DFT results

* La6RhZn5 [Immm]: r²SCAN elastic constant (C11) 88.0 GPa, elastic constant (C12) 41.2 GPa, elastic constant (C13) 32.8 GPa, elastic constant (C22) 79.4 GPa, elastic constant (C23) 42.3 GPa, elastic constant (C33) 91.5 GPa